a T-phase (P42/nmc) HfO2 (101) film with 6 layers of metal ions and vacuum on both sides (indexed on a 3.6 × 3.6 × 5.2 Å cell, bare, doped with 1 Ta for Hf and 1 N for O per 45 Å² cell, dopants in the middle layers) was studied in LDA on r2SCAN+rVV10 geometries (remark: not checked against measurements; the doped film is only metastable), where its solution energy (taking up monoclinic TaON and giving off monoclinic HfO2) equals 0.746 eV per Ta and its magnitude of the change on doping in the vacuum-level step equals 0.02 eV.